Zn₆Te₅Se in P31m, No. 157, neutral missing Zn atom (site 3 of 3), 36-atom cell | r2SCAN meta-GGA | theoretical largest eigenvalue gap in the neighborhood of the Fermi level 1.628 eV | theoretical E_LUMO − E_HOMO 0.000 eV
tantalum tungsten nitride (TaWN₂) in P-6m2, No. 187, (11-20)-oriented surface, 4.4 Å film | DFT (PBEsol) | theoretical E_gap 0.00 eV
yttrium scandium aluminum nitride (Y₂Sc₃AlN₆) in P3m1, No. 156, Y-site Ba (site 2 of 2), 25% Ba | DFT-LDA (remark: doubtful) | net μ_spin per cell 0.251 μB | largest on-site spin moment 0.116 μB
Ta2Nb2CN3 in P3m1, (11-20) surface, 7.5 Å film | DFT (PBE) | work function Φ 4.24 eV
(001) B1 YAs surface, 23.0 Å film | SevenNet-l3i5 (machine-learned potential) | surface energy γ 0.63 J/m^2
(010) intermetallic Fe₆Co₅Ni surface in Cmmm, No. 65, 11.9 Å film | DFT (PBEsol) | average DOS within approximately ±0.2 eV of the Fermi level 0.855 states/eV per atom | degree of spin polarisation around E_F -61.48 % | largest on-site spin moment 2.863 μB
In₆Se₅S in Cm, No. 8 | PBE+D3(BJ) | average spacing between neighboring layers 8.244 Å
zirconium titanium nitride (ZrTiN₂) in P4/mmm, No. 123, Ti-site Pb, 1 in 8 | DFT (PBEsol) | cell parameter a 3.161 Å | unit-cell parameter c 4.458 Å | average distance from the dopant site to its 6 nearest neighbors 2.423 Å | change in average atomic volume 4.020 %